Computed values

With r2SCAN, we obtain for AlWTiHf2N5 [Imm2] a lattice parameter a of 3.031 angstrom, a b lattice parameter of 4.362 angstrom, a unit-cell parameter c of 15.53 angstrom, a theoretical density of 11.09 g/cm^3, a mean NN distance of 2.117 angstrom and a shortest center-to-vertex distance in the Hf coordination polyhedron of 2.148 angstrom.